Simulation summary

Compound, Symmetry, Functional, Mean V spin magnetic moment including the spin polarization it induces [μB]
CsVSbI₆, P312, r²SCAN+U+rVV10, 3